WC run on TlTeS in P1, triclinic, +2.25% biaxial strain in the (001) plane finished: calculated band gap E_g = 0.4 eV
rev-vdW-DF2 run on ScHfTi2Sb2 in I4mm, tetragonal finished: calculated band gap E_g = 0.0 eV
HISS run on HfAlSe in P4/nmm, tetragonal finished: calculated band gap E_g = 0.0 eV
DFT (LDA) run on Hf3VC4 in Pmmm, orthorhombic finished: calculated band gap E_g = 0.0 eV
DFT (r2SCAN) run on lithium tetraiodoaluminate in I-4, tetragonal, -1.5% biaxial strain in the (100) plane finished: calculated band gap E_g = 4.1 eV
r2SCAN+D3(BJ) run on Sr3Sc2O5S in P4/mmm, tetragonal finished: calculated band gap E_g = 4.1 eV
DD-RSH-CAM run on Ba2AuP in R-3m, rhombohedral finished: calculated band gap E_g = 1.2 eV
DD-r2SCANH run on sulphur dioxide in P2_1, monoclinic, at 3 GPa finished: calculated band gap E_g = 5.8 eV
DFT (r2SCAN) run on SrHfPt2 in Cmmm finished: calculated band gap E_g = 0.0 eV
AK13 run on Bi3AsSe6 in R3m, -1% biaxial strain in the (0001) plane finished: calculated band gap E_g = 0.8 eV
hybrid DFT (HSE06) run on Hg4ZnS2Te3 in R3m, rhombohedral, on the lattice of Cd4ZnS2Te3 finished: calculated band gap E_g = 0.0 eV
hybrid DFT (HSE06) run on TiVGe2Si2 in F222, orthorhombic, on the lattice of TiNbGe2Si2 finished: calculated band gap E_g = 0.0 eV
hybrid DFT (HSE06) run on Pt3Rh in P-6m2, on the lattice of Pt3Au finished: calculated band gap E_g = 0.0 eV
DFT (r2SCAN) run on ordered chalcopyrite zinc tin phosphide finished: calculated band gap E_g = 1.3 eV; vs observed: band gap 1.66 eV
hybrid DFT (HSE06) run on PdPt3 in I4/mmm, tetragonal, on the lattice of PdCu3 finished: calculated band gap E_g = 0.0 eV
r2SCAN+rVV10+SOC run on LaCu2Ge2 in I4/mmm, tetragonal finished: calculated band gap E_g = 0.0 eV
hybrid DFT (HSE06) run on Ga3Al3N4As2 in P3m1 finished: calculated band gap E_g = 0.0 eV
hybrid DFT (HSE06) run on GdSiO in C2/m, +1% uniaxial strain along [11-20] finished: calculated band gap E_g = 1.0 eV
DFT (LDA) run on Hf3Sc2Zn in P4/mmm finished: calculated band gap E_g = 0.0 eV
vdW-DF run on diindium tritelluride in P2_1/m, monoclinic finished: calculated band gap E_g = 0.3 eV; vs observed: In2Te3 (sphalerite, high-temperature, F-43m): band gap 1.0 eV (298 K, approximate)
DSH run on Li3NbS3Te in R3m, rhombohedral finished: calculated band gap E_g = 4.3 eV
hybrid DFT (HSE06) run on MgZnO2 in C2/m, monoclinic, at 2.5 GPa finished: calculated band gap E_g = 4.1 eV; vs observed: Mg0.5Zn0.5O (alloy): band gap 4.5 eV (film, metastable solid solution)
SCAN0 run on ScAlO3 in P21/m, +3% biaxial strain in the (100) plane, other dimensions held finished: calculated band gap E_g = 7.4 eV
DD-r2SCANH run on MnAlF5 in Immm, +2.4% biaxial strain in the (100) plane finished: calculated band gap E_g = 9.7 eV
PBEsol+DMFT run on Hf3NbN4 in Pmm2, orthorhombic finished: calculated band gap E_g = 0.0 eV
HISS+SOC run on CdZn3S3Te in P3m1, trigonal finished: calculated band gap E_g = 0.3 eV
HISS run on Ti2HfNbC4 in P4mm, tetragonal, on the lattice of Ti2TaNbC4 finished: calculated band gap E_g = 0.0 eV
hybrid DFT (HSE06) run on BaAuIn in P-6m2, on the lattice of BaPdIn finished: calculated band gap E_g = 0.0 eV
HISS run on MgCdZnTe3 in R3m, rhombohedral finished: calculated band gap E_g = 2.3 eV
mBJ run on SrCa5Se6 in C2/m, monoclinic finished: calculated band gap E_g = 2.9 eV
rev-vdW-DF2 run on FrAu3Se2 in C2/m, monoclinic finished: calculated band gap E_g = 1.7 eV
DFT (PBEsol) run on SrMg2P2O8 in R-3, rhombohedral finished: calculated band gap E_g = 5.4 eV